Simulation summary

compound  space group  theory  absorption of a small sphere in water (400 to 700 nm) [μm²/μm³]  absorption of a small sphere in water (700 to 1350 nm) [μm²/μm³]
Rh2Ir9Pt  P4/mmm  r2SCAN  6.8  1.8